First-principles data

formula	space group	case	method	remark	result
CN₃Sc₈	R3̄m	O in an interstitial position	r2SCAN meta-GGA	-	binding energy of one added O atom 6.86 eV; volume that one added O atom takes up -6.2 Å³; change of the cell's net moment with one O atom added 0.00 μB
Ta₁₁V₄	P4₂/mnm	O in an interstitial position	r2SCAN meta-GGA	-	binding energy of one added O atom 3.73 eV; volume that one added O atom takes up 7.0 Å³; change of the cell's net moment with one O atom added 0.00 μB
ordered NiGe₀.₅Si₀.₅	P2₁/m	O in an interstitial position	r2SCAN meta-GGA	sensitive to the k-mesh, with the framework broken	binding energy of one added O atom 0.26 eV
MoZn₇	Fm3̄m	O in an interstitial position	revTPSS	-	binding energy of one added O atom 0.89 eV; volume that one added O atom takes up 8.5 Å³; change of the cell's net moment with one O atom added 0.00 μB
C₄Nb₄Ta	I4/m	O in an interstitial position	DFT (PBEsol)	-	binding energy of one added O atom 2.67 eV; volume that one added O atom takes up 2.3 Å³; change of the cell's net moment with one O atom added 0.00 μB
AlN₂Zr₄	Cmcm	O in an interstitial position	r2SCAN meta-GGA	-	binding energy of one added O atom 4.06 eV; volume that one added O atom takes up 1.4 Å³; change of the cell's net moment with one O atom added 0.00 μB
CoCu₂O₄	Fd3̄m	native O interstitial	r²SCAN+U	-	binding energy of one added O atom -1.68 eV; volume that one added O atom takes up 9.2 Å³; change of the cell's net moment with one O atom added 0.02 μB; size of the change of volume on adding one O atom 9.19 Å³
Sc4HfN5	Immm	interstitial O	r2SCAN meta-GGA	-	binding energy of one added O atom 0.05 eV; volume that one added O atom takes up 13.4 Å³; change of the cell's net moment with one O atom added 0.00 μB